r2SCAN predicts that Ru (P63/mmc, No. 194) (under equibiaxial tensile strain in the (11-20) plane, relaxed along the normal) has a Ru–Ru distance for the most elongated neighbor pair under 0% biaxial strain of 2.641 angstrom, a Ru–Ru distance for the most elongated neighbor pair under 0.8% biaxial strain of 2.659 angstrom, a Ru–Ru distance for the most elongated neighbor pair under 2% biaxial strain of 2.688 angstrom, a Ru–Ru distance for the most elongated neighbor pair under 4% biaxial strain of 2.736 angstrom and a Ru–Ru distance for the most elongated neighbor pair under 6% biaxial strain of 2.786 angstrom.